DFT results

Calculations on a Ga atom (bonded to 4 O; 3.66 Å from the defect) at an O vacancy holding one H (charge +1; as H on metal; the missing O was bonded to 1 In and 3 Zn; nearest metals Zn at 1.8 Å, Zn at 2.0 Å, In at 2.2 Å, Zn at 2.6 Å and Ga at 3.3 Å) in amorphous InGaZnO4 (a-InGaZnO4) with HSE06 on r2SCAN geometries (remark: such values missed their lab check; a learned potential made the glass) yield a nuclear quadrupole coupling constant C_Q of ⁷¹Ga of 11.6 MHz.

With rev-vdW-DF2, we obtain for the reaction Ru(PhEt)(chd)* → Ru(cyclo[CH2CHCHCHCHCH])(PhEt)* + H* on Ru(0001) precovered with 5.0 H per nm² (1.59 nm² cell, PhEt: ethylbenzene, chd: 1,3-cyclohexadiene) (remark: this method missed its lab check on clean surfaces' barriers; the search may have missed a lower arrangement of the layer; any barrier to entering the layer is left out) a transition-state energy relative to the gas-phase reactant of -0.66 eV.

With r2SCAN+rVV10, we obtain for HfO2 (Pca2₁) doped with Te at 6.25% of the cation sublattice (σ = 0, Hf30Te2O64 SQS (one configuration), monodomain, direction 1 = longest axis, direction 3 = +P defined from the fluorite structure) (remark: not checked against measurements) an elastic tensor component C44 of 97 GPa, an elastic tensor component C55 of 98 GPa and an elastic tensor component C66 of 132 GPa.

With BEEF-vdW on rev-vdW-DF2 geometries, we obtain for an ordered monolayer of the silanetriol C11H27NO3Si (O-H* + R-Si(OH)3 → O-Si(OH)2R* + H2O, R = 11-aminoundecyl) on α-cristobalite SiO2(101) with 4.9 single silanols per nm² (4.9 molecules per nm², 2 per cell) (remark: this kind of calculation missed its lab check; such changes were mostly too negative; the silanes aren't cross-linked) a work function change upon coating (vacuum level shift, no band bending) of -0.53 eV.